Relaxed structures from a DFT study of these cases:
- tris(tert-butoxy)(hydroxy)silane adsorbed on a full inhibitor layer of butanethiol (bound by BuSH → C4H9S* + ½ H2; 6.1 per nm²) on bare Cu(111)
- the reaction Si(OH)(OtBu)3 → C12H27O4Si* + H* (by O-H scission; Si(OH)(OtBu)3 = tris(tert-butoxy)(hydroxy)silane) at a full inhibitor layer of butanethiol (bound by BuSH → C4H9S* + ½ H2; 6.1 per nm²) on bare Cu(111)
- the reaction [C4H9S]* + Si(OH)(OtBu)3 → OH* + [C4H9S]Si(OtBu)3 (Si(OH)(OtBu)3 = tris(tert-butoxy)(hydroxy)silane) at a full inhibitor layer of butanethiol (bound by BuSH → C4H9S* + ½ H2; 6.1 per nm²) on bare Cu(111)
- tris(tert-butoxy)(hydroxy)silane adsorbed on a full inhibitor layer of butanethiol (bound by BuSH → C4H9S* + ½ H2; 6.1 per nm²), less one molecule per cell, on bare Cu(111)
- the reaction Si(OH)(OtBu)3 → C12H27O4Si* + H* (by O-H scission; Si(OH)(OtBu)3 = tris(tert-butoxy)(hydroxy)silane) at a full inhibitor layer of butanethiol (bound by BuSH → C4H9S* + ½ H2; 6.1 per nm²), less one molecule per cell, on bare Cu(111)
- the reaction [C4H9S]* + Si(OH)(OtBu)3 → OH* + [C4H9S]Si(OtBu)3 (Si(OH)(OtBu)3 = tris(tert-butoxy)(hydroxy)silane) at a full inhibitor layer of butanethiol (bound by BuSH → C4H9S* + ½ H2; 6.1 per nm²), less one molecule per cell, on bare Cu(111)

They can include metastable forms and reference structures, such as a clean host or a free molecule. Learned potentials proposed many of the starting structures, and made any amorphous part.

A slab (C44Cu108H100O4S8Si), relaxed in r2SCAN+rVV10 with the first 54 atoms held:
265
Lattice="13.0813 0 0 -6.5407 11.3288 0 0 0 32.5" pbc="T T F"
Cu 2.907 0 6
Cu 7.267 0 6
Cu 11.628 0 6
Cu 0.727 1.259 6
Cu 5.087 1.259 6
Cu 9.448 1.259 6
Cu -1.454 2.518 6
Cu 2.907 2.518 6
Cu 7.267 2.518 6
Cu 0.727 3.776 6
Cu 5.087 3.776 6
Cu 9.448 3.776 6
Cu -1.454 5.035 6
Cu 2.907 5.035 6
Cu 7.267 5.035 6
Cu -3.634 6.294 6
Cu 0.727 6.294 6
Cu 5.087 6.294 6
Cu -1.454 7.553 6
Cu 2.907 7.553 6
Cu 7.267 7.553 6
Cu -3.634 8.811 6
Cu 0.727 8.811 6
Cu 5.087 8.811 6
Cu -5.814 10.07 6
Cu -1.453 10.07 6
Cu 2.907 10.07 6
Cu 1.454 0 8.056
Cu 5.814 0 8.056
Cu 10.174 0 8.056
Cu -0.727 1.259 8.056
Cu 3.634 1.259 8.056
Cu 7.994 1.259 8.056
Cu 1.454 2.518 8.056
Cu 5.814 2.518 8.056
Cu 10.174 2.518 8.056
Cu -0.727 3.776 8.056
Cu 3.634 3.776 8.056
Cu 7.994 3.776 8.056
Cu -2.907 5.035 8.056
Cu 1.454 5.035 8.056
Cu 5.814 5.035 8.056
Cu -0.727 6.294 8.056
Cu 3.634 6.294 8.056
Cu 7.994 6.294 8.056
Cu -2.907 7.553 8.056
Cu 1.454 7.553 8.056
Cu 5.814 7.553 8.056
Cu -5.087 8.811 8.056
Cu -0.727 8.811 8.056
Cu 3.634 8.811 8.056
Cu -2.907 10.07 8.056
Cu 1.454 10.07 8.056
Cu 5.814 10.07 8.056
Cu 2.173 1.247 10.137
Cu 6.531 1.246 10.133
Cu 10.888 1.242 10.134
Cu -0.007 2.501 10.069
Cu 4.361 2.524 10.113
Cu 8.719 2.527 10.108
Cu 2.188 3.747 10.091
Cu 6.526 3.747 10.106
Cu 10.886 3.744 10.097
Cu -0.021 5.024 10.062
Cu 4.359 5.025 10.1
Cu 8.716 5.025 10.105
Cu -2.197 6.304 10.095
Cu 2.188 6.302 10.089
Cu 6.525 6.303 10.105
Cu -0.007 7.547 10.071
Cu 4.361 7.525 10.114
Cu 8.72 7.522 10.109
Cu -2.192 8.808 10.134
Cu 2.172 8.804 10.138
Cu 6.532 8.805 10.133
Cu -4.358 10.062 10.091
Cu 0.004 10.064 10.102
Cu 4.365 10.066 10.092
Cu -2.174 11.313 10.093
Cu 2.182 11.317 10.092
Cu 6.546 11.312 10.1
Cu 5.084 1.274 12.142
Cu 9.455 1.277 12.144
Cu -1.435 2.569 12.141
Cu 0.728 3.799 12.077
Cu -1.427 5.026 12.059
Cu 2.863 5.027 12.096
Cu 7.265 5.027 12.072
Cu 0.729 6.253 12.077
Cu -1.436 7.482 12.137
Cu -3.626 8.778 12.146
Cu 5.085 8.779 12.142
Cu -5.805 10.116 12.14
Cu 2.914 10.122 12.13
Cu -3.625 11.261 12.129
Cu 0.735 11.264 12.137
Cu 5.098 11.266 12.144
Cu 0.728 1.287 12.15
Cu 2.879 2.596 12.183
Cu 7.267 2.582 12.159
Cu 5.091 3.777 12.205
Cu 9.469 3.774 12.206
Cu -3.61 6.279 12.211
Cu 5.091 6.278 12.205
Cu 2.879 7.457 12.182
Cu 7.267 7.471 12.159
Cu 0.727 8.765 12.155
Cu -1.442 10.111 12.151
S 3.543 1.237 13.888
S 12.279 1.249 13.912
S 7.918 1.253 13.892
S -0.805 8.809 13.918
S 3.545 8.821 13.884
S 7.918 8.8 13.895
S 4.915 5.03 14.097
S 9.759 5.017 14.109
H -1.061 5.83 14.419
H -1.144 4.062 14.549
C -1.631 4.997 14.844
H 7.022 4.15 14.921
H 7.025 5.918 14.903
H 5.381 0.486 15.241
H 9.746 0.473 15.25
H 5.265 2.257 15.21
C 6.43 5.037 15.16
H 5.287 7.857 15.223
H -3.328 9.585 15.241
H 5.35 9.631 15.248
H 0.968 9.766 15.237
H 1.003 0.413 15.27
C 4.695 1.332 15.333
C 9.059 1.318 15.349
H 0.967 2.18 15.265
H 9.629 2.247 15.251
H -3.476 7.815 15.283
H 0.989 8 15.313
C 4.689 8.765 15.338
C 0.35 1.284 15.366
C -4.03 8.755 15.358
C 0.343 8.879 15.374
C -1.646 5.119 16.353
H 0.305 6.015 16.404
H 0.322 4.272 16.526
C 3.923 1.305 16.639
C 8.262 1.267 16.637
C 6.029 5.053 16.625
C -4.826 8.848 16.646
C 3.9 8.771 16.633
H 3.282 0.415 16.665
H 7.66 0.351 16.659
H 12.005 0.371 16.681
C -0.446 1.268 16.657
H -1.134 2.122 16.675
H 7.548 2.099 16.656
H 3.254 2.172 16.685
H -2.187 6.024 16.654
H 3.251 7.889 16.667
H 7.508 8.046 16.67
H -1.141 8.074 16.703
C -0.454 8.927 16.665
H 3.237 9.645 16.653
H -5.389 9.789 16.663
H -1.084 9.824 16.665
H 5.4 4.181 16.841
H -2.186 4.273 16.798
H 5.399 5.93 16.821
C -0.211 5.167 16.87
H 7.859 5.936 17.346
H 7.862 4.191 17.365
C 7.232 5.065 17.567
H 5.544 0.453 17.763
H 9.868 0.492 17.841
H 5.478 2.196 17.834
H 9.753 2.239 17.848
H 5.477 7.926 17.831
H -3.18 9.551 17.843
H 1.17 9.728 17.833
H 5.456 9.673 17.819
H 1.162 0.474 17.853
C 0.441 1.298 17.899
C 4.851 1.297 17.851
C 9.152 1.322 17.875
H 1.044 2.215 17.883
H -3.38 7.813 17.858
H 1.014 7.989 17.929
C -3.935 8.758 17.882
C 4.806 8.791 17.862
C 0.435 8.919 17.907
C -0.134 5.273 18.38
H 0.899 5.33 18.73
H -0.651 6.164 18.745
H -0.61 4.417 18.866
C 6.813 5.079 19.032
H 3.474 0.325 19.218
H 12.124 0.29 19.218
H 7.748 0.361 19.225
C -0.36 1.206 19.194
C 4.105 1.219 19.175
C 8.359 1.266 19.175
H 3.402 7.888 19.245
C 4.025 8.783 19.169
C -4.718 8.857 19.185
C -0.358 9.066 19.2
H 3.364 9.652 19.241
H -5.269 9.8 19.245
H -0.892 10.019 19.23
H -1.053 2.046 19.294
H 3.462 2.089 19.328
H 7.685 2.123 19.259
H 6.21 4.2 19.278
H 6.203 5.959 19.258
H 7.635 8.045 19.267
H -1.104 8.273 19.298
H 7.678 5.091 19.701
H 1.216 3.35 19.763
H 4.799 1.174 20.019
H 9.019 1.273 20.045
H 4.695 8.8 20.033
H 0.287 1.202 20.075
H -4.055 8.801 20.052
H 0.295 9.019 20.074
H -2.567 5.659 20.391
O 1.752 3.594 20.522
H 1.537 6.448 20.784
H 10.367 3.227 20.887
H 3.687 5.098 20.958
O -0.488 4.515 21.456
C -2.425 5.871 21.453
H -1.81 6.769 21.546
H 2.295 7.819 21.608
H 2.653 1.099 21.707
H 4.486 6.47 21.752
C 1.75 6.884 21.762
Si 0.909 3.825 21.907
C 3.885 5.572 21.92
H -3.401 6.067 21.902
C 10.515 3.419 21.952
C -1.746 4.69 22.138
H 0.8 7.112 22.249
H -5.967 11.172 22.343
H 11.035 2.566 22.391
H 9.534 3.519 22.423
H 4.464 4.882 22.537
C 2.58 5.935 22.62
C 2.758 1.422 22.744
O 0.544 2.447 22.685
H 3.275 2.384 22.754
O 1.842 4.72 22.889
H 3.377 0.695 23.273
C 0.672 0.19 23.373
C 1.392 1.531 23.413
C -1.51 4.985 23.614
H -0.89 5.876 23.731
H 12.755 0.287 23.803
H 3.429 7.471 23.885
H -5.315 10.768 23.942
C 2.852 6.55 23.986
H -1.006 4.147 24.099
H -2.461 5.156 24.123
H 1.912 6.78 24.49
H 3.415 5.851 24.606
C 1.52 2.04 24.843
H 1.984 3.027 24.851
H 0.532 2.115 25.302
H 2.127 1.358 25.442
